Calculated properties

According to DFT (r2SCAN), Ag migration by the vacancy mechanism in RhSi in Pnma (on Rh's site, paired with a vacancy of Rh, axes b < a < c) has a Bader charge of Ag (at the transition state) of -0.24 e, a magnetic moment of Ag (at the transition state) of 0 μB, a relaxation volume (at the transition state) of 6.5 Å³, a shortest Ag-Si distance (at the transition state) of 2.50 Å and a shortest Ag-Rh distance (at the transition state) of 2.91 Å.